Computed values

Task: estimate the DFT-r2SCAN result for trigonal InGa5P2Sb4 (space group P3m1, #156) (at 1 GPa) (remark: doubtful: the cell may not be fully relaxed).
Answer: lattice parameter a 4.190 Å, density ρ 5.294 g/cm³, mean nearest-neighbour distance 2.528 Å and change in cell volume -1.561 %